pristine W(110), reaction Ru(EtCp)2 → Ru(EtCp)* + EtCp* (Ru(EtCp)2 = bis(ethylcyclopentadienyl)ruthenium) at a full inhibitor layer of 3-hexyne (bound by hexyne → C6H9* + ½ H2; 3.4 per nm²), 1.48 nm² supercell, gas pressure 10 Pa
functional: transition-state theory on rev-vdW-DF2//r2SCAN+rVV10
remark: not checked against measurements; from a constrained structure, not a true saddle; its electronic state is in doubt; the final products' energy is unknown; with estimated vibrations
log10 of net reaction events per site per second at 150 °C, disregarding competing reactions: -99.5
log10 of net reaction events per site per second at 250 °C, disregarding competing reactions: -80.9
log10 of net reaction events per site per second at 350 °C, disregarding competing reactions: -68.1

OH- and NH-terminated β-Si3N4(0001) (6.0 OH/nm², 6.0 NH/nm²), reaction N-H* + Ru(EtCp)(NC4H4) → N-Ru(EtCp)* + pyrrole (Ru(EtCp)(NC4H4) = (ethylcyclopentadienyl)(pyrrolyl)ruthenium), 1.50 nm² supercell, gas pressure 10 Pa
functional: transition-state theory on ωB97M-V//r2SCAN+rVV10
remark: r2SCAN+rVV10 missed its lab check on sticking probabilities; a higher saddle may lie on the way; other bonds change too; the saddle may be that of another motion; the slab has a lower form; with estimated vibrations
log10 of net reaction events per site per second at 150 °C, disregarding competing reactions: -9.3
log10 of net reaction events per site per second at 250 °C, disregarding competing reactions: -6.8
log10 of net reaction events per site per second at 350 °C, disregarding competing reactions: -5.3
log10 of net reaction events per site per second at 450 °C, disregarding competing reactions: -4.4

a-SiO2 (4.1 OH/nm²), reaction O-[C3H9Si]* + Mo(NMe2)4 → O-Mo(NMe2)3* + [C3H9Si]NMe2 (Mo(NMe2)4 = tetrakis(dimethylamido)molybdenum) at a full inhibitor layer of (dimethylamino)trimethylsilane (bound by SiMe3(NMe2) + H* → SiC3H9* + C2H7N; 2.8 per nm²), 1.45 nm² supercell, gas pressure 10 Pa
functional: transition-state theory on r2SCAN+rVV10
remark: not checked against measurements; its electronic state is in doubt; one patch of a glass that a learned potential made; the slab has a lower form; with estimated vibrations
log10 of net reaction events per site per second at 150 °C, disregarding competing reactions: -33.0
log10 of net reaction events per site per second at 250 °C, disregarding competing reactions: -27.6
log10 of net reaction events per site per second at 350 °C, disregarding competing reactions: -23.9

pristine Ru(0001), reaction Hf(NO3)4 → HfN4O12* (with its ring open) at a full inhibitor layer of aniline (bound by aniline → C6H6N* + ½ H2; 1.9 per nm²), 1.57 nm² supercell, gas pressure 10 Pa
functional: transition-state theory on r2SCAN+rVV10
remark: not checked against measurements; from a constrained structure, not a true saddle; with estimated vibrations
log10 of net reaction events per site per second at 150 °C, disregarding competing reactions: 4.1
log10 of net reaction events per site per second at 250 °C, disregarding competing reactions: 4.0
log10 of net reaction events per site per second at 350 °C, disregarding competing reactions: 4.0

a-Al2O3 (7.2 OH/nm²), reaction CHO2* + H2 → HCOOH + H* at a full inhibitor layer of HCOOH (bound by HCOOH + OH* → CHO2* + H2O; 4.5 per nm²), 1.11 nm² supercell, gas pressure 10 Pa
functional: transition-state theory on ωB97M-V//r2SCAN+rVV10
remark: r2SCAN+rVV10 missed its lab check on layers' densities and losses; one patch of a glass that a learned potential made; the loss may only thin the layer; the slab has a lower form
log10 of net reaction events per site per second at 150 °C, disregarding competing reactions: -19.1
log10 of net reaction events per site per second at 250 °C, disregarding competing reactions: -14.0
log10 of net reaction events per site per second at 350 °C, disregarding competing reactions: -10.6
log10 of net reaction events per site per second at 450 °C, disregarding competing reactions: -8.4

clean TiN(100), reaction SiMe3(NEt2) → C7H18NSi* + H* (by C-H scission, with the H going to the surface's N; SiMe3(NEt2) = (diethylamino)trimethylsilane), 1.16 nm² supercell, gas pressure 10 Pa
functional: transition-state theory on r2SCAN+rVV10
remark: this method missed its lab check on sticking probabilities; the product can fall back, so it assumes a further step that takes 1 s; with estimated vibrations
log10 of net reaction events per site per second at 150 °C, disregarding competing reactions: -13.3
log10 of net reaction events per site per second at 250 °C, disregarding competing reactions: -13.6
log10 of net reaction events per site per second at 350 °C, disregarding competing reactions: -13.7
log10 of net reaction events per site per second at 450 °C, disregarding competing reactions: -13.8

a-TiO2 (4.1 OH/nm²), reaction [C6H6N]* + MoO2Cl2 → Cl* + [C6H6N]MoO2Cl at a full inhibitor layer of aniline (bound by aniline + OH* → C6H6N* + H2O; 2.7 per nm²), 1.46 nm² supercell, gas pressure 10 Pa
functional: transition-state theory on HSE06-D3(BJ)//r2SCAN+rVV10
remark: not checked against measurements; an unconfirmed saddle; one patch of a glass that a learned potential made; with estimated vibrations
log10 of net reaction events per site per second at 250 °C, disregarding competing reactions: 3.3
log10 of net reaction events per site per second at 400 °C, disregarding competing reactions: 4.0
log10 of net reaction events per site per second at 550 °C, disregarding competing reactions: 3.7

a-HfO2 (6.7 OH/nm²), reaction C6H6N* + H2 → aniline + H* at a full inhibitor layer of aniline (bound by aniline + OH* → C6H6N* + H2O; 4.2 per nm²), 1.19 nm² supercell, gas pressure 10 Pa
functional: transition-state theory on optB88-vdW//r2SCAN+rVV10
remark: r2SCAN+rVV10 missed its lab check on layers' densities and losses; a lower path may exist; one patch of a glass that a learned potential made; the loss may only thin the layer
log10 of net reaction events per site per second at 150 °C, disregarding competing reactions: -12.5
log10 of net reaction events per site per second at 250 °C, disregarding competing reactions: -8.7
log10 of net reaction events per site per second at 350 °C, disregarding competing reactions: -6.5
log10 of net reaction events per site per second at 450 °C, disregarding competing reactions: -5.1